Calculations on a complex of carbon substituting for sulfur and selenium substituting for sulfur in 2H-molybdenum disulphide in P63/mmc, No. 194 (2H polytype, at the measured lattice, charge 0, atom: Se with 3 Mo at 2.55 Å, 1 C at 2.63 Å and 6 S at 3.22 Å, part of the defect) with PBEsol ΔSCF on r2SCAN geometries (remark: such values missed their lab check, which had only other elements) yield a Se 3d binding energy minus that of selenium substituting for sulfur in charge state 0 of -0.01 eV.